compound & symmetry & case & functional & remark & result \\
\hline
Ti3Sn & Cmcm & (010) surface, 15.6 Å film & PBEsol & - & work function Φ 4.06 eV \\
Mo5Ge3 & C2/c & Zn atom occupying a Ge lattice site (next to 10 Mo), sublattice concentration 1/12 & r²SCAN+SOC & - & electronic density of states near the Fermi level (within about 0.4 eV) 0.574 states/eV per atom \\
CuC2N3 & Cmcm & Ir substituting for Cu, 25% Ir & rVV10 & doubtful: the moment doesn't fit the electron count, so bands are partly filled on this k-mesh & calculated electronic gap between occupied and empty levels 0.000 eV \\
Al4Ga2InP7 & Imm2 & neutral In on the P site (site 7 of 7), 28-atom cell, chemical potentials of the pure elements & N12 & doubtful: it includes the strain energy of another functional's geometry & ΔE_f 2.75 eV \\
YGe & Pnma & (100)-oriented surface, 3.9 Å thick layer & r2SCAN & - & surface energy 1.66 J/m^2 \\
AgPdZr & I4mm & - & r2SCAN & - & V/N 18.0 A^3/atom \\
AgInSe2 & Pna21 & (100) surface, 11.0 Å film & PBEsol & - & surface energy 0.30 J/m^2 \\
Al2NiIr2Zr3Mg & Amm2 & - & SevenNet-0 (machine-learned potential) & - & bulk modulus B_0 123 GPa \\